Simulation summary

When GeCrTe3 (R-3) is measured, the band gap is 0.6 eV (indirect, approximate). Within N12-SX, GeCrTe3 [R-3] is found to have a computed energy band gap of 0.87 eV. Within r2SCAN, Ga₂Na₂O₂SSe [Pm] (-1% biaxial strain in the (001) plane) is found to have a distance from Na to its farthest first-shell neighbor of 2.373 Å and a strain perpendicular to the (001) plane of 0.881 %. MoW₂Ta₂ [C2/m] was studied in r2SCAN+SOC, where its volume per atom equals 16.6 Å³ per atom. AlPtLaSi₂ [I4mm] was studied in PBEsol, where its bulk resistivity at room temperature equals 31.2 micro-ohm cm. Within PET-OMAD-S (machine-learned potential), Ta₅Sc [Cmmm] is found to have a formation energy from the elements of 0.11 eV/atom. Within r2SCAN, PdTeSe₄ [P2/m] is found to have a mean nearest-neighbour distance of Te of 2.802 Å and a mean nearest-neighbour distance of Se of 2.473 Å. Sc4InN5 [Immm] was studied in PET-OMAD-S (machine-learned potential) (remark: doubtful), where its isotropic average of the lattice thermal conductivity tensor at 300 K equals 13.04 W/m-K and its average lattice thermal conductivity of the isotopically pure crystal at 300 K equals 13.05 W/m-K. Within PBEsol, RbNaSe [P4/nmm] is found to have an elastic tensor component C13 of 16.04 GPa, an elastic tensor component C33 of 32.50 GPa, an elastic tensor component C44 of 10.11 GPa, a Poisson's ratio (Hill) of 0.274, an aggregate compressional wave velocity VP of 3.246 km/s and a transverse sound velocity vt of the polycrystalline aggregate of 1.810 km/s. Within WC, PdPtHf₂ [Amm2] is found to have a density of electronic states g(E) within roughly 0.2 eV on either side of the Fermi level of 0.552 states/eV per atom and a Fermi-surface average of vF of 3.649 10⁵ m/s. Within vdW-DF-cx, NbTiHfSe₆ [R3] is found to have a volume per atom of 22.0 Å³ per atom. HgLi₂Br₄ [P-42m] was studied in DSH, where its computed energy band gap equals 4.82 eV. Within CHGNet 0.3.0 (machine-learned potential), In₂RhY [Cmcm] (+0.8% biaxial strain in the (100) plane) is found to have an energy difference ΔE with respect to the unstrained lattice of 0.248 meV per atom and a direction-averaged in-plane stress σip (positive for tension) of 0.212 GPa.